pristine RuAl(110), Cl atom (bonded to Mo, and to Ru of the surface) of intact adsorbed MoOCl4, surface concentration Γ = 1.00 nm⁻²
functional: r²SCAN+rVV10
remark: at best metastable, as a reacted form is lower
length of the Cl–Mo bond: 2.49 angstrom
Cl–Ru bond length to the surface: 2.43 angstrom
height z (z = 0 at the top heavy atom of the adsorbate-free surface): 2.4 angstrom

bare NiSi(010), in the setting Pnma, whose b is the shortest axis, Cl atom (in Cl4Mo; bonded to Mo, and to Ni of the surface) of reacted MoCl5 (split into Cl4Mo (on Ni and Si) and Cl (on Si)), coverage 0.89 per nm²
functional: r²SCAN+rVV10
remark: the thin slab distorts; the surface is metastable, as it has a lower form; other products may be lower
length of the Cl–Mo bond: 2.40 angstrom
Cl–Ni bond length to the surface: 2.34 angstrom
height z (z = 0 at the top heavy atom of the adsorbate-free surface): 2.6 angstrom

bare Ru(0001), Cl atom (in Cl3MoO; bonded to Mo, and to 2 Ru of the surface; one of 2 alike) of the adsorbed product of the step MoOCl4 → MoOCl3* + Cl*, coverage 0.99 per nm²
functional: r²SCAN+rVV10
remark: the product may have lower forms
length of the Cl–Mo bond: 2.70 angstrom
d_min(Cl_ads–Ru_surf): 2.57 angstrom
longest adsorbate–surface Cl–Ru bond: 2.60 angstrom
height z (z = 0 at the top heavy atom of the adsorbate-free surface): 2.2 angstrom

bare Co(0001), Cl atom (in Cl2MoO; bonded to Mo, and to Co of the surface) of the adsorbed product of the step MoO2Cl2 → MoOCl2* + O*, coverage 1.19 per nm²
functional: r²SCAN+rVV10
remark: the product may have lower forms
length of the Cl–Mo bond: 2.35 angstrom
Cl–Co bond length to the surface: 2.37 angstrom
height z (z = 0 at the top heavy atom of the adsorbate-free surface): 2.6 angstrom

α-cristobalite SiO2(101) with 4.9 Q³ silanols/nm², Cl atom (in ClMoO2; bonded to Mo) of the adsorbed product of the step O-SiMe3* + MoO2Cl2 → O-MoO2Cl* + SiMe3Cl (earlier: SiMe3(NMe2) binds at O-H and loses NMe2 as HNMe2), surface concentration Γ = 0.61 nm⁻²
functional: r²SCAN+rVV10
remark: the product may have lower forms
length of the Cl–Mo bond: 2.28 angstrom
height z (z = 0 at the top heavy atom of the adsorbate-free surface): 2.5 angstrom

hydroxylated m-HfO2(-111) with terminal and bridging OH coverages of 2.3 and 2.3 nm⁻², Cl atom (bonded to Mo) of intact adsorbed MoO2Cl2, surface concentration Γ = 0.76 nm⁻²
functional: r²SCAN+rVV10
length of the Cl–Mo bond: 2.30 angstrom
height z (z = 0 at the top heavy atom of the adsorbate-free surface): 2.8 angstrom

Si(100)-(2×1), with one OH and one H on each dimer, and every OH on the same side of the row, Cl atom (in Cl2MoO2; bonded to Mo; accepting an H bond from O; one of 2 alike) of reacted MoO2Cl2 (inserted into a surface Si-Si bond), coverage 0.85 per nm²
functional: r²SCAN+rVV10
remark: other products may be lower
length of the Cl–Mo bond: 2.35 angstrom
hydrogen-bond distance to the H of the donor O–H group: 2.60 angstrom
height z (z = 0 at the top heavy atom of the adsorbate-free surface): 1.2 angstrom

Mo(110) surface with a 1/2 ML (2×1) oxygen overlayer in threefold sites, Cl atom (in Cl4Mo; bonded to Mo; one of 2 alike) of reacted MoCl5 (split into Cl4Mo (on Mo and O) and Cl (on Mo)), surface concentration Γ = 0.89 nm⁻²
functional: r²SCAN+rVV10
remark: other products may be lower
length of the Cl–Mo bond: 2.28 angstrom
height z (z = 0 at the top heavy atom of the adsorbate-free surface): 3.2 angstrom